When P substituting for Te (site 1 of 4) in SnGe4SeTe4 [Cm] (1 in 12) is calculated with DFT (PBEsol), the unit-cell edge length a is 7.085 Å, the b is 4.150 Å, the lattice parameter c is 17.35 Å, the mean dopant-site bond length (CN = 6) is 2.676 Å and the lattice volume change on a per-atom basis is -3.066 %.

We ran DFT (PBEsol) on CoCu5 [R-3m] and found that its unit-cell edge length a is 3.884 Å and its lattice parameter c is 18.46 Å.

When Cu_Si in NbSiAs [P4/nmm, tetragonal] (1 of 8 replaced) is calculated with r2SCAN meta-GGA, the unit-cell edge length a is 3.490 Å, the lattice parameter c is 7.954 Å, the mean dopant-site bond length (CN = 8) is 2.556 Å and the lattice volume change on a per-atom basis is -0.245 %.

When Pb_Y in YNbO4 [P2/c, monoclinic] (1 of 4 replaced) is calculated with DFT (PBEsol), the unit-cell edge length a is 5.118 Å, the b is 5.468 Å, the lattice parameter c is 5.285 Å, the mean dopant-site bond length (CN = 8) is 2.417 Å and the lattice volume change on a per-atom basis is 2.026 %.

We ran DFT (PBE) on γ′-Cu3Al and found that its unit-cell edge length a is 4.237 Å, its b is 5.206 Å, its lattice parameter c is 4.523 Å, its volumetric mass density is 7.244 g cm⁻³, its mean nearest-neighbor separation is 2.596 Å and its shortest interatomic distance is 2.593 Å.

We ran DFT-LDA on Ti_Bi (site 1 of 2) in ordered BiGa0.5Al0.5O3 [R3, rhombohedral] (1 of 8 replaced) and found that its unit-cell edge length a is 5.351 Å, its lattice parameter c is 13.27 Å, its mean dopant-site bond length (CN = 6) is 2.112 Å and its lattice volume change on a per-atom basis is -1.581 %.

We ran DFT (PBE) on Zr6CuBi2 [P-62m, hexagonal] and found that its unit-cell edge length a is 7.850 Å and its lattice parameter c is 3.801 Å.

When Zn substituting for Ga (site 1 of 3) in Ga3Sn [Cm] (1 in 24) is calculated with DFT (PBEsol), the unit-cell edge length a is 7.618 Å, the b is 5.058 Å, the lattice parameter c is 4.489 Å, the mean dopant-site bond length (CN = 7) is 2.729 Å and the lattice volume change on a per-atom basis is -0.437 %.